Simulation summary

- bare monoclinic ZrO2(-111), surface Zr atom (bonded to 6 O, and to O of the adsorbate; 1.4 Å below the adsorbate-free surface's top heavy atom) beside intact adsorbed MoO2Cl2, coverage 0.75 per nm²: PBEsol ΔSCF on r²SCAN+rVV10 geometries (remark: its lab check passed, but had no case like this; its calibration, in a metal, may not carry over; at best metastable, as a reacted form is lower; less sure for a transition metal in a compound) Zr 3d5/2 BE (vs. E_vac of the adsorbate-free surface, one-point calibration to experiment) 186.35 eV
- SiO2 (amorphous, 4.1 surface OH per nm²), Zr atom (bonded to 4 Cl, and to 2 O of the surface) of intact adsorbed ZrCl4, coverage 0.69 per nm²: PBEsol ΔSCF on r²SCAN+rVV10 geometries (remark: its lab check passed, but had no case like this; one small patch, and a learned potential made the glass; the surface is metastable, as it has a lower form; its calibration, in a metal, may not carry over; less sure for a transition metal in a compound) Zr 3d5/2 BE (vs. E_vac of the adsorbate-free surface, one-point calibration to experiment) 187.71 eV
- amorphous HfO2 with 6.7 OH per nm², Zr atom (bonded to 3 N and 5 C, and to O of the surface) of intact adsorbed ZrCp(NMe2)3, coverage 0.84 per nm²: PBEsol ΔSCF on r²SCAN+rVV10 geometries (remark: its lab check passed, but had no case like this; one small patch, and a learned potential made the glass; its calibration, in a metal, may not carry over; a bond of the surface opens; less sure for a transition metal in a compound) Zr 3d5/2 BE (vs. E_vac of the adsorbate-free surface, one-point calibration to experiment) 184.96 eV
- hydroxylated α-Al2O3(0001), with 15.3 bridging OH per nm², Zr atom (bonded to 4 N, and to O of the surface) of intact adsorbed Zr(NEtMe)4, coverage 0.73 per nm²: PBEsol ΔSCF on r²SCAN+rVV10 geometries (remark: its lab check passed, but had no case like this; its calibration, in a metal, may not carry over; less sure for a transition metal in a compound) Zr 3d5/2 BE (vs. E_vac of the adsorbate-free surface, one-point calibration to experiment) 184.49 eV